First-principles data

1. Si(111)–CH3 (one Si–CH3 bond on each surface Si), F atom (in ClF, which has no bond to the surface; bonded to Cl) of reacted ClF3 (split into ClF (with no bond to the surface), CH3F (with CH3 from the slab, with no bond to the surface) and F (on Si)), coverage 0.87 per nm²: r2SCAN ΔSCF on r2SCAN+rVV10 geometries (remark: other products may be lower; less sure, as electrons probably drifted into a level that the hole pulls down; a charge-transfer final state, so the main line may lie higher) F 1s core ionization energy (relative to the vacuum level of the surface with no adsorbate, calibrated using one experimental peak) 688.84 eV
2. pristine Mo(110), F atom (bonded to Ta) of intact adsorbed TaF5, coverage 0.89 per nm²: PBEsol ΔSCF on r2SCAN+rVV10 geometries (remark: its lab check passed, but had no case like this; partly dissociated, with a bond stretched by over 18%) BE(F 1s) relative to the Fermi edge with single-line experimental calibration 684.65 eV
3. fluorinated monoclinic HfO2(-111) surface (18.3 F/nm²), surface F atom (bonded to Hf; 0.5 Å below the adsorbate-free surface's top heavy atom) beside intact adsorbed W(CO)6, coverage 0.76 per nm²: r2SCAN ΔSCF on r2SCAN+rVV10 geometries (remark: its lab check passed, but had no case like this; the surface is metastable, as it has a lower form; a bond of the surface opens) F 1s core ionization energy (relative to the vacuum level of the surface with no adsorbate, calibrated using one experimental peak) 691.08 eV
4. uncovered (100) face of Si0.5Ge0.5, reconstructed into asymmetric dimers with primitive (2×2) periodicity, F atom (bonded to Si of the surface; F-surface Si 1.61 Å) of reacted XeF2 (split into Xe (with no bond to the surface) and 2 × F (on Si)), coverage 0.82 per nm²: HSE06 ΔSCF on r2SCAN+rVV10 geometries (remark: its lab check passed, but had no case like this; one random arrangement of the alloy; other products may be lower) F 1s core ionization energy (relative to the vacuum level of the surface with no adsorbate, calibrated using one experimental peak) 690.28 eV
5. pristine Ta(110), F atom (in C4F2; bonded to C; F-C 1.38 Å) of reacted hexafluorobutadiene (split into 4 × F (on Ta) and C4F2 (on Ta)), coverage 0.81 per nm²: PBEsol ΔSCF on r2SCAN+rVV10 geometries (remark: its lab check passed, but had no case like this; other products may be lower) BE(F 1s) relative to the Fermi edge with single-line experimental calibration 685.32 eV
6. bare C54-TiSi2(001), F atom (bonded to C) of intact adsorbed CF, coverage 0.64 per nm²: RPBE ΔSCF on r2SCAN+rVV10 geometries (remark: its lab check passed, but had no case like this; the thin slab distorts; the surface is metastable, as it has a lower form; at best metastable, as a reacted form is lower) BE(F 1s) relative to the Fermi edge with single-line experimental calibration 685.45 eV
7. bare (-111) surface of monoclinic ZrO2, F atom (bonded to B, and to Zr of the surface; one of 2 alike) of intact adsorbed BF3, coverage 0.75 per nm²: r2SCAN ΔSCF on r2SCAN+rVV10 geometries (remark: its lab check passed, but had no case like this) F 1s core ionization energy (relative to the vacuum level of the surface with no adsorbate, calibrated using one experimental peak) 691.15 eV
8. amorphous Al2O3 with 7.2 OH groups/nm², F atom (in a molecule with no bond to the surface; bonded to C; F-C 1.35 Å; one of 2 alike) of intact adsorbed hexafluorobutadiene, coverage 0.90 per nm²: HSE06 ΔSCF on r2SCAN+rVV10 geometries (remark: its lab check passed, but had no case like this; one small patch, and a learned potential made the glass; the surface is metastable, as it has a lower form) F 1s core ionization energy (relative to the vacuum level of the surface with no adsorbate, calibrated using one experimental peak) 692.52 eV
9. pristine W(110), F atom (bonded to H, and to W of the surface) of intact adsorbed HF, coverage 0.88 per nm²: PBEsol ΔSCF on r2SCAN+rVV10 geometries (remark: its lab check passed, but had no case like this; at best metastable, as a reacted form is lower) BE(F 1s) relative to the Fermi edge with single-line experimental calibration 686.18 eV
10. SiO2 on the polar planes of GaN, added F atom (bonded to 1 Si at 1.68 Å and 1 Ga at 2.09 Å with an angle of 120°; 1.0 Å into the amorphous SiO2 from the interface at the Ga face (0001) of GaN) at an O vacancy with added F (charge 0; spin moment 1 μB; 1.0 Å into the amorphous SiO2 from the interface at the Ga face (0001) of GaN) in a stack: HSE06 ΔSCF (remark: atoms' shifts narrowly missed their lab check; one small model of the interface; the mean of any spin-split line) fluorine 1s core-electron binding energy (ref. GaN VBM, single-line experimental calibration) 684.60 eV